We ran r2SCAN on Al3MnSr (Pm-3m) and found that its mean Bader atomic volume of strontium is 19.5 Å^3, its mean Bader atomic volume of manganese is 33.9 Å^3 and its mean Bader atomic volume of aluminum is 17.4 Å^3. When Li5TlO4 (P42/nmc) is calculated with r2SCAN, the mean Bader atomic volume of lithium is 2.9 Å^3, the mean Bader atomic volume of thallium is 19.7 Å^3 and the mean Bader atomic volume of oxygen is 17.0 Å^3. We ran r²SCAN+rVV10 on BaS2Sn (Pnma) and found that its mean Bader atomic volume of barium is 26.6 Å^3, its mean Bader atomic volume of tin is 30.2 Å^3 and its mean Bader atomic volume of sulfur is 31.3 Å^3. When FeGe2Ti (P4/nmm) is calculated with r2SCAN, the mean Bader atomic volume of titanium is 10.5 Å^3, the mean Bader atomic volume of iron is 12.5 Å^3 and the mean Bader atomic volume of germanium is 18.4 Å^3. We ran r2SCAN on PtRh2W (I4/mmm) and found that its mean Bader atomic volume of tungsten is 13.1 Å^3, its mean Bader atomic volume of rhodium is 14.2 Å^3 and its mean Bader atomic volume of platinum is 16.4 Å^3. We ran r2SCAN on AuFeLa4 (C2/c) and found that its mean Bader atomic volume of lanthanum is 29.3 Å^3, its mean Bader atomic volume of iron is 24.0 Å^3 and its mean Bader atomic volume of gold is 37.8 Å^3. We ran r2SCAN on H6Na4Ru (R-3c) and found that its mean Bader atomic volume of sodium is 10.1 Å^3, its mean Bader atomic volume of ruthenium is 18.4 Å^3 and its mean Bader atomic volume of hydrogen is 12.4 Å^3. We ran r2SCAN on AgAuGa4 (P4/mmm) and found that its mean Bader atomic volume of silver is 20.9 Å^3, its mean Bader atomic volume of gold is 24.4 Å^3 and its mean Bader atomic volume of gallium is 17.3 Å^3.